Simulation summary

* amorphous SiO₂ after drying, with exposed, strained Si and a free OH coverage of 1.4 per nm², AsH3 adsorbed, 1.45 nm² periodic slab model: transition-state theory on rev-vdW-DF2//r2SCAN+rVV10 (remark: not checked against measurements; one patch of a glass that a learned potential made; the slab has a lower form) molecular desorption activation energy from the local Arrhenius slope at 250 °C 0.23 eV, log10(k_des/s⁻¹) for molecular desorption at 150 °C 12.4, log10(k_des/s⁻¹) for molecular desorption at 250 °C 12.9